low-density amorphous InGaZnO₄ (5.24 g/cm³), O atom (bonded to 1 In and 2 Ga; 2.88 Å from the defect) at interstitial H (charge -1; as a hydroxyl; nearest metals Ga at 2.4 Å, Zn at 2.8 Å, In at 2.9 Å, Ga at 3.0 Å and Ga at 3.2 Å)
functional: LAK on r²SCAN geometries
remark: such values missed their lab check; a learned potential made the glass; it may ionize in a larger cell; metals trap two of the electrons, and in HSE06 such forms are almost never as stable as charge +1; includes a lasting rearrangement of the glass
¹⁷O quadrupolar coupling constant C_Q: 3.95 MHz